First-principles data

| crystal | theory | remark | result |
|---|---|---|---|
| gas-phase abstraction from Ta(CH3)3Cl2 by OH to form Ta(CH2)(CH3)2Cl2 and H2O | r2SCAN-D4//ωB97X-D3(BJ) | the same calculation in ωB97M-V missed its lab check on activation energies | doublet TS enthalpy relative to isolated reactants (T = 298 K) -56.8 kJ mol⁻¹ |
| gas-phase formation of TaH3Cl2 and SiH3CH3 from TaH2(CH3)Cl2 and SiH4 via ligand exchange | PW6B95-D3(BJ)//ωB97X-D3(BJ) | not checked against measurements | H(TS) − H(separated reactants) at 298 K on the singlet (S = 0) surface 76.0 kJ mol⁻¹ |